Simulation summary

Pb3CdSe4 in I4/mmm (I4/mmm order) was studied in GGA-PBEsol, where its density of states within about 0.4 eV of the Fermi energy equals 0.098 states/eV per atom and its energy relative to the P4/mmm ordering equals 1.682 meV/atom.

AgSb<sub>2</sub>Br<sub>12</sub> in P-1 was studied in r2SCAN+D3(BJ)-ATM+SOC, where its density of states within about 0.4 eV of the Fermi energy equals 0.457 states/eV per atom.

NaGe<sub>6</sub> in Cmcm was studied in GFN1-xTB (tight binding) (remark: doubtful: it relaxed to a cell whose proportions differ from the given one's by over 8%), where its density of states within about 0.4 eV of the Fermi energy equals 0.270 states/eV per atom.

NiSi in Pmmm was studied in GGA-PBEsol, where its density of states within about 0.4 eV of the Fermi energy equals 0.405 states/eV per atom and its energy relative to the Pmmn ordering equals 160.9 meV/atom.

Within HSE, CeY3Rh4P4 in C2 (-1% biaxial strain in the (001) plane) (remark: doubtful: the average over energy may be far from the value at the Fermi level itself, and can even change the other way) is found to have a density of states within about 0.4 eV of the Fermi energy of 0.447 states/eV per atom.

Within MS2, Ag<sub>7</sub>Pd<sub>2</sub>Sn<sub>2</sub>Sb in P-3m1 (at 12 GPa) is found to have a density of states within about 0.4 eV of the Fermi energy of 0.268 states/eV per atom.

Within rVV10, W<sub>3</sub>TaS<sub>6</sub>Se<sub>2</sub> in P3m1 is found to have a density of states within about 0.4 eV of the Fermi energy of 0.194 states/eV per atom, an arithmetic mean of the Voigt and Reuss shear moduli of 33.56 GPa, a VRH-averaged elastic modulus E of 84.13 GPa, a second-order elastic constant C<sub>11</sub> of 200.0 GPa, a second-order elastic constant C<sub>12</sub> of 53.71 GPa and a second-order elastic constant C<sub>13</sub> of 12.24 GPa.

Within r²SCAN, VNi<sub>3</sub>Se<sub>4</sub> in P-43m is found to have a density of states within about 0.4 eV of the Fermi energy of 0.861 states/eV per atom.

Within HSE03, HfFePd<sub>6</sub> in P4/mmm (remark: not the ground state; doubtful: the average over energy may be far from the value at the Fermi level itself, and can even change the other way) is found to have a density of states within about 0.4 eV of the Fermi energy of 0.288 states/eV per atom.

Within r2SCAN+rVV10, Ti2SnMoS8 in Pmm2 is found to have a density of states within about 0.4 eV of the Fermi energy of 0.451 states/eV per atom.

Within GGA-PBEsol, Mn<sub>2</sub>HfZr<sub>2</sub>S<sub>8</sub> in C2/m is found to have a density of states within about 0.4 eV of the Fermi energy of 0.249 states/eV per atom, a degree of spin polarisation around E<sub>F</sub> of 5.62 % and a largest local magnetic moment (spin contribution) of 3.934 μB.

Within PBEsol+D3(BJ), CH<sub>4</sub>Bi<sub>2</sub>O in P-42<sub>1</sub>m (at 3 GPa) is found to have a density of states within about 0.4 eV of the Fermi energy of 0.175 states/eV per atom.

Within rev-vdW-DF2, SnV<sub>3</sub>S<sub>5</sub>Te<sub>3</sub> in P3m1 is found to have a density of states within about 0.4 eV of the Fermi energy of 0.610 states/eV per atom, a degree of spin polarisation around E<sub>F</sub> of -17.49 % and a largest local magnetic moment (spin contribution) of 0.711 μB.

NiVO<sub>4</sub> in C2/m (+3% uniaxial strain along [010]) was studied in r²SCAN, where its density of states within about 0.4 eV of the Fermi energy equals 0.194 states/eV per atom, its degree of spin polarisation around E<sub>F</sub> equals 95.47 %, its largest local magnetic moment (spin contribution) equals 0.932 μB, its E(ε) − E(0) equals 6.750 meV/atom and its σ<sub>uniaxial</sub> (tensile > 0) equals 6.856 GPa.

ZrMn6GaSn5 in P-6m2 (on the lattice of ZrMn6GaPb5) was studied in HSE, where its density of states within about 0.4 eV of the Fermi energy equals 0.383 states/eV per atom, its degree of spin polarisation around E<sub>F</sub> equals -18.37 % and its largest local magnetic moment (spin contribution) equals 4.289 μB.

KNa<sub>2</sub>Pb<sub>2</sub>Cl<sub>8</sub> in P-1 was studied in AM05 (remark: doubtful: the average over energy may be far from the value at the Fermi level itself, and can even change the other way), where its density of states within about 0.4 eV of the Fermi energy equals 0.331 states/eV per atom.